{"compound": "Fm-3m NaCl(110) on R-3c Ga2O3(01-12)", "method": "r²SCAN+rVV10 with HSE06 band edges", "barrier height for holes going from NaCl to Ga2O3 [eV]": -0.428, "barrier height for electrons going from Ga2O3 to NaCl [eV]": 1.62}
{"compound": "LiBr(100)/ZrMo2O8(001) stack", "method": "r²SCAN+rVV10 with HSE06 band edges", "barrier height for holes going from LiBr to ZrMo2O8 [eV]": 1.64, "barrier height for electrons going from ZrMo2O8 to LiBr [eV]": 3.45}
{"compound": "GaP(110)/AlP(110) stack", "method": "r²SCAN+rVV10 with HSE06 band edges", "barrier height for holes going from GaP to AlP [eV]": 0.676, "barrier height for electrons going from AlP to GaP [eV]": 0.623, "expt.": "the interface of AlP with GaP (zincblende): valence band offset = 0.55 eV (GaP's edge is the higher)"}
{"compound": "P63mc CdSe(10-10) on Fm-3m BaS(100)", "method": "r²SCAN+rVV10 with HSE06 band edges", "barrier height for holes going from CdSe to BaS [eV]": 0.660, "barrier height for electrons going from BaS to CdSe [eV]": -0.948}
{"compound": "SrO(100)/MgCN2(01-12) stack", "method": "r²SCAN+rVV10 with HSE06 band edges", "barrier height for holes going from SrO to MgCN2 [eV]": 0.564, "barrier height for electrons going from MgCN2 to SrO [eV]": 0.313}
{"compound": "LiF(100)/PrOI(001) stack, fit 2", "method": "r²SCAN+rVV10 with HSE06 band edges", "remark": "4f levels left out", "barrier height for holes going from LiF to PrOI [eV]": -2.84, "barrier height for electrons going from PrOI to LiF [eV]": 4.69}
{"compound": "F-43m TiPtGe(110) on Fm-3m ZrO2(110)", "method": "r²SCAN+rVV10 with HSE06 band edges", "barrier height for holes going from TiPtGe to ZrO2 [eV]": 3.27, "barrier height for electrons going from ZrO2 to TiPtGe [eV]": -0.221}
{"compound": "Pnma BaCO3(001) on 4H SiC(0001)A", "method": "r²SCAN+rVV10 with HSE06 band edges", "barrier height for holes going from BaCO3 to SiC [eV]": -3.90, "barrier height for electrons going from SiC to BaCO3 [eV]": -0.776}
{"compound": "KZnF3(100)/AlP(110) stack", "method": "r²SCAN+rVV10 with HSE06 band edges", "barrier height for holes going from KZnF3 to AlP [eV]": -2.90, "barrier height for electrons going from AlP to KZnF3 [eV]": 1.21}
{"compound": "hexagonal BN(0001)/CaZn2As2(0001) stack", "method": "r²SCAN+rVV10 with HSE06 band edges", "barrier height for holes going from BN to CaZn2As2 [eV]": -2.41, "barrier height for electrons going from CaZn2As2 to BN [eV]": 1.89}
{"compound": "Fm-3m NaCl(100) on P213 ZrOS(110), fit 2", "method": "r²SCAN+rVV10 with HSE06 band edges", "barrier height for holes going from NaCl to ZrOS [eV]": -1.58, "barrier height for electrons going from ZrOS to NaCl [eV]": 1.62}
{"compound": "monoclinic Ga2O3(100)/tetragonal GeO2(110) stack", "method": "r²SCAN+rVV10 with HSE06 band edges", "barrier height for holes going from Ga2O3 to GeO2 [eV]": 2.18, "barrier height for electrons going from GeO2 to Ga2O3 [eV]": 2.60}